Computed values

| Crystal | Space group | Functional | Result |
|---|---|---|---|
| orthorhombic YBO₃ | Cmcm | DFT (r2SCAN) | hole eff. mass (c direction) 1.4 m_e; mh* (∥ b) 4.3 m_e; hole effective mass along a 12 m_e |
| tetragonal Ca₂AgAl | P4/mmm | DFT (r2SCAN) | average Bader charge of Ca 1.30 e; average Bader charge of Ag -1.27 e; average Bader charge of Al -1.34 e |
| monoclinic Cs₄PuF₇ | C2/m | DFT (r2SCAN) | mh* (∥ b) 46 m_e |
| orthorhombic Ti₂AlGe₃ | Amm2 | DFT (r2SCAN) | principal EFG component Vzz at the Al site -1.18 ×10²¹ V/m²; (Vxx − Vyy)/Vzz at the Al site 0.06; Al NQCC (absolute value) 4.19 MHz; highest nuclear quadrupole resonance frequency of aluminum 1.26 MHz |
| ScMg2Hf | P4mm | DFT (r2SCAN) | mean Bader atomic volume of scandium 15.1 Å^3; mean Bader atomic volume of magnesium 19.2 Å^3; mean Bader atomic volume of hafnium 37.3 Å^3 |
| cubic RhH | Fm3̄m | DFT (r2SCAN) | mean Bader atomic volume of rhodium 13.5 Å^3; mean Bader atomic volume of hydrogen 2.7 Å^3 |
| monoclinic NaCrO(PO₄) | C2/c | r2SCAN+U | net magnetization 0.25 Bohr magnetons per atom |
| Fr3Ge2Cl7 | I4/mmm | r2SCAN+rVV10 | E(VB) − E(VB−1) 0.54 eV |
| rhombohedral BaCaF₂ | R3̄m | hybrid DFT (HSE06) | calculated band gap Eg 0.00 eV |
| monoclinic FeMoF₅ | C2/c | r2SCAN+U | log-log slope of magnetic moment versus volume 0.04; B 56.8 GPa |
| monoclinic Na₂SrMnBr₈ | P2/m | r2SCAN+U+rVV10 | in-plane effective mass of holes 1.4 m_e; mdh* 0.66 m_e; effective density of states in the valence band at room temperature 1.4e+19 cm^-3; spacing between the uppermost valence band and the next one of like spin 0.18 eV; separation of the valence-band edges of the two spin channels 0.12 eV |
| Rb2Ce2PaSe6 | C2/m | hybrid DFT (HSE06) | calculated band gap Eg 2.25 eV |